Calculated properties

α-cristobalite SiO2(101) with 4.9 single silanols per nm², band of the O-H stretch of OH bonded to Si (one mode per cell) at the reacting site before the step Ga-O-H* + HfCl4 → Ga-O-HfCl3* + HCl (earlier: GaMe3 binds at O-H and loses Me as CH4, then H2O replaces the grafted group's Me with OH, releasing CH4 (twice)), 1.6 nm² cell | DFT (PBEsol) (remark: not checked against measurements; another conformer than in r2SCAN+rVV10) | infrared intensity per cell for polarization perpendicular to the surface: 0.8 km/mol
(001)-oriented monoclinic HfO2 after surface hydroxylation (7.6 × 10¹⁴ OH/cm² in bridging sites), N atom (in C8H25N4Sn; bonded to 2 C and Sn, and to Hf of the surface) of reacted Sn(NMe2)4 (turned into C8H25N4Sn (with H from the slab, on Hf and O)), coverage 0.95 per nm² | r2SCAN ΔSCF on r2SCAN+rVV10 geometries (remark: its lab check passed, but had no case like this; other products may be lower) | BE(N 1s) relative to E_vac of the surface prior to adsorption (single-line experimental calibration): 403.28 eV